{"formula": "Li2TlAsI6(11-20) surface", "sg": "R-3", "case": "10.8 Å thin film", "xc": "DFT (LDA)", "E_vac − E_CBM [eV]": 4.51}
{"formula": "Ba2NiF6", "case": "(0001)-cut slab, around 9 Å in thickness, indices relative to the ordered structure's axes, outermost Ba exchanged for Sr", "xc": "DFT-r2SCAN", "E_vac − E_CBM [eV]": 1.56}
{"formula": "ordered Cs0.8K0.2H(11-20) surface", "sg": "R-3m", "case": "6.5 Å thin film", "xc": "N12-SX", "E_vac − E_CBM [eV]": 0.82}
{"formula": "SiO2", "sg": "R32", "case": "(10-10) surface, 4.6 Å film", "xc": "DFT-r2SCAN", "E_vac − E_CBM [eV]": 2.96, "measured": "SiO2 (phase not stated): electron affinity 0.9 eV"}
{"formula": "Zr3Ti2S10", "sg": "C2/m", "case": "sheet, 2 layers", "xc": "DFT (LDA)", "E_vac − E_CBM [eV]": 5.90}
{"formula": "BaLa2SnO6", "sg": "P21/c", "case": "(001) surface, 8.7 Å film", "xc": "DFT-r2SCAN", "E_vac − E_CBM [eV]": 0.82}
{"formula": "ordered Hg0.6Zn0.4Te(11-20) surface", "sg": "R3m", "case": "4.5 Å thin film", "xc": "DFT-r2SCAN", "E_vac − E_CBM [eV]": 3.54}
{"formula": "SrYAuSe3", "sg": "P21/m", "case": "(010) surface, 6.1 Å film", "xc": "DFT-r2SCAN", "E_vac − E_CBM [eV]": 3.28}
{"formula": "YLuO3(0001) surface", "sg": "R-3", "case": "14.9 Å thin film", "xc": "DFT-PBEsol", "E_vac − E_CBM [eV]": 1.10}
{"formula": "Cs2CaCdI6(10-10) surface", "sg": "P-3m1", "case": "21.4 Å thin film", "xc": "DFT-HSE06", "E_vac − E_CBM [eV]": 2.65}
{"formula": "BaPdO3(100) surface", "sg": "C2/m", "case": "9.7 Å thin film", "xc": "DFT-HSE06", "E_vac − E_CBM [eV]": 1.58}
{"formula": "Sc3AuO6(100) surface", "sg": "P-1", "case": "12.7 Å thin film", "xc": "N12-SX", "E_vac − E_CBM [eV]": 2.63}
{"formula": "cesium hexafluoroplatinate(IV) (Cs2PtF6)", "sg": "Fm-3m", "case": "(110) facet, 12.7 Å thin film", "xc": "DFT-r2SCAN", "E_vac − E_CBM [eV]": 4.02}
{"formula": "Na3Ba3AsSb2", "case": "(10-10)-cut slab, around 7 Å in thickness, indices relative to the ordered structure's axes, outermost Ba exchanged for Sr", "xc": "DFT-r2SCAN", "E_vac − E_CBM [eV]": 2.86}
{"formula": "BiSb5SeTe8", "sg": "Cm", "case": "two-dimensional crystal, thickness of 2 layers", "xc": "DFT (LDA)", "remark": "doubtful", "E_vac − E_CBM [eV]": 4.57}
{"formula": "lead selenate (PbSeO4)", "sg": "P21/c", "case": "(001) facet, 10.5 Å thin film", "xc": "HISS+SOC", "E_vac − E_CBM [eV]": 3.64}